AlN, Zr dopant on an Al site, charge 0, spin 1/2, about Cs symmetry, nucleus: Al with 4 N at 1.87 to 1.92 Å, 3.01 Å from the atom with the most spin; r²SCAN on HSE06 geometries (remark: the isotropic part lacks core polarization); isotropic ²⁷Al hyperfine coupling a: 28.7 MHz; axial ²⁷Al hyperfine coupling b (A∥ = a + 2b): 0.53 MHz
θ-Al2O3 (C2/m), Hf on Al's site next to Hf on Al's site, charge +1, spin 1/2, on the Al site with 6 O at a mean 1.93 Å and the Al site with 6 O at a mean 1.93 Å, about Cs symmetry, nucleus: Al with 4 O at 1.74 to 1.75 Å, 3.31 Å from the atom with the most spin; PBEsol on HSE06 geometries (remark: the isotropic part lacks core polarization); isotropic ²⁷Al hyperfine coupling a: 13.1 MHz; axial ²⁷Al hyperfine coupling b (A∥ = a + 2b): 0.95 MHz